We ran optPBE-vdW on a neutral Ru vacancy (14-fold site) in orthorhombic Ru₃CuAl₄ (space group No. 47) (32-atom cell) and found that its density of states within about 0.4 eV of the Fermi energy is 0.353 states/eV per atom.
When tetragonal V₅Se₄ (space group No. 87) is calculated with LDA, the density of states within about 0.4 eV of the Fermi energy is 0.785 states/eV per atom.